When copper chromium selenophosphate (CuCrP₂Se₆) (C2/c, No. 15) is calculated with HSE06, the calculated bandgap energy is 1.57 eV. We ran optB86b-vdW on NdTeSe₂ (Cmcm, No. 63) and found that its formation energy is -1.26 eV/atom. We ran r2SCAN+U on Sr₇Cu₈RhO₁₆ (I4/mmm, No. 139) and found that its B0 is 127 GPa. We ran r2SCAN+rVV10 on Ca₄IrO₆ (R3̄c, No. 167) (remark: the magnetic order is undecided) and found that its net spin moment is 0.09 μB per atom. We ran r2SCAN with the RPA's correction on V_{Pt}⁰ in Pt₆CuSn (Fm3̄m, No. 225) and found that its RPA-corrected E_f(V_Pt) is 1.45 eV. We ran r2SCAN+rVV10 on WIn15Sb8P8 (C2) and found that its calculated density is 5.53 g/cm3, its formation energy ΔEcp relative to the most competing phases is 130 meV/atom, its atomisation energy per atom is 3.24 eV/atom and its electronic DOS g(EF) is 0.06 per eV per atom. When Ir_{Si} in 4H-silicon carbide is calculated with r2SCAN, against HSE06's band edges, the donor ionization energy ΔED from the conduction band edge is 1.22 eV, the acceptor level position above Ev is 2.46 eV and the min(ET − EV, EC − ET) for the deepest defect level is 1.22 eV. We ran r2SCAN+U+rVV10 on the (111) surface of Ni(NO₃)₂·2H₂O (P2₁/c, No. 14) and found that its surface energy is 0.38 J/m². We ran r²SCAN on the (131) surface of CrMnB₃ (Cmcm, No. 63) (NSP calculation) and found that its work function Φ is 5.07 eV. We ran r²SCAN on V_{Pt}⁰ in Mg₂Pt (Fd3̄m, No. 227) (Pt-rich regime) and found that its formation energy is 2.50 eV. When Sc₃MoO₆ (Ia3̄, No. 206) is calculated with r2SCAN+U, the net spin moment is 0.00 μB per atom. We ran RPBE on the (0001) surface of CaB₂C₆ (P6/mmm, No. 191) and found that its RPBE adsorption energy of H is -0.15 eV.